Calculated properties

monolayer GaTe on Sc(10-10) was studied in r2SCAN+rVV10 with HSE06 band edges (remark: the sheet didn't stay whole; this method failed a lab check: a barrier's change between two contacts, against spectra), where its Ec − EF at the interface equals 1.162 eV and its EF − Ev at the interface equals 0.96 eV.
Within r2SCAN+rVV10 with HSE06 band edges, PaN(111)/SiC2N4(111) (remark: this method failed a lab check: a barrier's change between two metals on one substrate) is found to have an Ec − EF at the interface of 1.94 eV and an EF − Ev at the interface of 3.62 eV.
Within r2SCAN with HSE06 band edges, HfNi2Si2 on a CdZnTe2(001) substrate (remark: this method failed its lab check) is found to have an Ec − EF at the interface of 0.84 eV and an EF − Ev at the interface of 0.64 eV.
Within r2SCAN+rVV10 with HSE06 band edges, the Mo(110)/ML GaS junction (remark: this method failed a lab check: a barrier's change between two contacts, against spectra) is found to have an Ec − EF at the interface of 0.849 eV and an EF − Ev at the interface of 2.426 eV.
Within r2SCAN+rVV10 with HSE06 band edges, Bi(01-12)/AgInO2(01-12) (remark: this method failed a lab check: a barrier's change between two metals on one substrate) is found to have an Ec − EF at the interface of -0.10 eV and an EF − Ev at the interface of 1.72 eV.
Within r2SCAN+rVV10 with HSE06 band edges, Ir(111) on HfO2(001) (baddeleyite structure) is found to have an Ec − EF at the interface of 2.30 eV.
Within r2SCAN+rVV10 with HSE06 band edges, Pt(111)/hexagonal CdS(0001)A (remark: this method failed a lab check: a barrier's change between two metals on one substrate) is found to have an Ec − EF at the interface of 1.25 eV and an EF − Ev at the interface of 0.94 eV. Experiment gives Pt on CdS a Schottky barrier for electrons of 1.1 eV (300 K, n-type; average where reported values spread).
Within r2SCAN+rVV10 with HSE06 band edges, the ZrSiS/ML PtSe2 junction (remark: this method failed a lab check: a barrier's change between two contacts, against spectra) is found to have an Ec − EF at the interface of 0.827 eV and an EF − Ev at the interface of 0.914 eV.
the interface between Au(001) and NaF(001) was studied in r2SCAN+rVV10 with HSE06 band edges, where its Ec − EF at the interface equals 4.83 eV.
substitutional C on the Ge/Si site at the Ti5Si3(0001)/Si0.5Ge0.5(111) interface (areal density 1.88 × 10¹⁴ cm⁻²) was studied in hybrid DFT (HSE06) (remark: another sort of site lies lower; a lone dopant may differ; an idealized interface; the same calculation in r2SCAN failed its lab check), where its n-type Schottky barrier ΦBn equals 0.53 eV and its φB,p equals 0.39 eV.
P6/mmm ZrB2(10-11) on Cmc21 Si2N2O(010) was studied in r2SCAN+rVV10 with HSE06 band edges (remark: this method failed a lab check: a barrier's change between two metals on one substrate), where its Ec − EF at the interface equals 3.35 eV and its EF − Ev at the interface equals 3.30 eV.
AuPb2 on a β-Ga2O3(010) substrate was studied in r2SCAN with HSE06 band edges (remark: this method failed its lab check), where its Ec − EF at the interface equals 0.73 eV and its EF − Ev at the interface equals 3.45 eV.